monoclinic Bi4Ag2Ba3 (space group C2/m, No. 12)
functional: PBEsol
mean bond length between the Bi site and its 3 nearest neighbours: 2.971 Å